compound  symmetry  system  method  remark  result
TiRh4Zn2Ge  P4/mmm, #123  -  SOGGA  -  density of states within about 0.4 eV of the Fermi level 0.349 states/eV per atom
Ta6MoC7  C2/m, #12  vanadium-on-Ta substitution (site 1 of 3), 1 of 18 replaced  PBEsol  -  density of states within about 0.4 eV of the Fermi level 0.345 states/eV per atom
TaIr  P4/mmm, #123  -  HSE06  -  density of states within about 0.4 eV of the Fermi level 0.613 states/eV per atom
PtPd3In4  R3  neutral Pt vacancy, 32-atom cell  r2SCAN  doubtful  density of states within about 0.4 eV of the Fermi level 0.288 states/eV per atom
GaBPSb  Cm, #8  neutral B-site vacancy (site 3 of 3), periodic cell with 24 atoms  rev-vdW-DF2  -  density of states within about 0.4 eV of the Fermi level 0.160 states/eV per atom
Ir6NiGa5  Immm, #71  -  PBEsol  -  density of states within about 0.4 eV of the Fermi level 0.477 states/eV per atom; spin polarisation near the Fermi level -18.32 %; shear modulus (Hill average) 82.86 GPa; Young's modulus (Hill average) 224.2 GPa; largest spin moment on one atom 0.493 μB; Poisson's ratio (Hill average) 0.353
BaMoWO6  P312, #149  -  LDA  -  density of states within about 0.4 eV of the Fermi level 0.453 states/eV per atom; spin polarisation near the Fermi level 55.37 %; largest spin moment on one atom 0.873 μB
Ge5Si2C  Pm, #6  -  r2SCAN  -  density of states within about 0.4 eV of the Fermi level 0.085 states/eV per atom
Nb4NiAs  P4/mcc  -  HSE12  -  density of states within about 0.4 eV of the Fermi level 0.507 states/eV per atom
SrGaSi  I41md  Na substituting for Sr, 1 in 10  HSE06  -  density of states within about 0.4 eV of the Fermi level 0.344 states/eV per atom
NiCu2Zn3  P-3m1, #164  -  r2SCAN  -  density of states within about 0.4 eV of the Fermi level 0.336 states/eV per atom
Ti5In3  Cmmm, #65  neutral In-site vacancy (next to 4 In and 8 Ti), periodic cell with 32 atoms  r2SCAN  -  density of states within about 0.4 eV of the Fermi level 1.155 states/eV per atom
CdSn3Te4  P4/mmm, #123  -  v2-sregTM  -  density of states within about 0.4 eV of the Fermi level 0.164 states/eV per atom
Ba6O5F  C2/m  Cl substituting for O (site 3 of 3), 1 in 15  r2SCAN  -  density of states within about 0.4 eV of the Fermi level 0.220 states/eV per atom
Ti3C2Si  P6_3/mmc, #194  Hf-on-Ti substitution (3-fold site), 1 of 24 replaced  HSE06  -  density of states within about 0.4 eV of the Fermi level 0.254 states/eV per atom
Hf8C3N4  C2/m  Sn substituting for Hf (next to 1 C and 4 N), 1 in 16  HSE06  -  density of states within about 0.4 eV of the Fermi level 0.219 states/eV per atom
HfNbTa2C4  P-1, #2  -  PBEsol  -  density of states within about 0.4 eV of the Fermi level 0.304 states/eV per atom
YbHg  Pm-3m, #221  Sc-on-Yb substitution, 1 of 16 replaced  r2SCAN  doubtful: the average over energy may be far from the value at the Fermi level itself, and can even change the other way  density of states within about 0.4 eV of the Fermi level 4.805 states/eV per atom
Sc4SiS3  I4/mmm, #139  -  PBEsol  -  density of states within about 0.4 eV of the Fermi level 0.364 states/eV per atom
CeAu4Zn2  I4/mmm, #139  -  OFR2  -  density of states within about 0.4 eV of the Fermi level 0.876 states/eV per atom; spin polarisation near the Fermi level 50.93 %; largest spin moment on one atom 0.763 μB
TaRh7  Fm-3m, #225  neutral O in an interstitial position, periodic cell with 32 atoms  HSE06  -  density of states within about 0.4 eV of the Fermi level 0.700 states/eV per atom
UNi2Al3  Cmmm, #65  -  LDA  -  density of states within about 0.4 eV of the Fermi level 1.246 states/eV per atom; largest spin moment on one atom 1.469 μB
Y4Ir4Ga  C2/m, #12  -  TM  -  density of states within about 0.4 eV of the Fermi level 0.589 states/eV per atom
ZrTa3Nb4  P4/mmm, #123  Hf-on-Zr substitution, 1 of 4 replaced  HSE06  -  density of states within about 0.4 eV of the Fermi level 1.230 states/eV per atom
La6Sb2AsTe3  P-1, #2  neutral Te-site vacancy (site 2 of 2), periodic cell with 36 atoms  LDA  -  density of states within about 0.4 eV of the Fermi level 0.466 states/eV per atom
NbO  Pm-3m, #221  -  PBEsol  -  density of states within about 0.4 eV of the Fermi level 0.401 states/eV per atom
Mo2WNi3P3  Amm2, #38  -  HSE06  -  density of states within about 0.4 eV of the Fermi level 0.450 states/eV per atom; energy of mixing from WNiP and MoNiP in the P-62m structure -3.246 meV/atom
HfZr3Ti4N4  Pm, #6  neutral N-site vacancy (next to 4 Ti and 2 Zr), periodic cell with 24 atoms  r2SCAN+rVV10  -  density of states within about 0.4 eV of the Fermi level 0.571 states/eV per atom
CrTi3C3N  Cm, #8  neutral N-site vacancy, periodic cell with 32 atoms  PBEsol  -  density of states within about 0.4 eV of the Fermi level 0.351 states/eV per atom; spin polarisation near the Fermi level 8.48 %; net spin moment of the cell 1.663 μB; largest spin moment on one atom 1.092 μB
RuIr2NiAl4  P4mm, #99  -  AM05  -  density of states within about 0.4 eV of the Fermi level 0.275 states/eV per atom
CaLaPd2As2  P-3m1, #164  neutral Ca-site vacancy, periodic cell with 24 atoms  rMS-RPBEl  -  density of states within about 0.4 eV of the Fermi level 0.495 states/eV per atom
CoNi2AgAl4  P4/mmm, #123  -  BEEF-vdW  -  density of states within about 0.4 eV of the Fermi level 0.440 states/eV per atom; spin polarisation near the Fermi level -14.16 %; largest spin moment on one atom 0.612 μB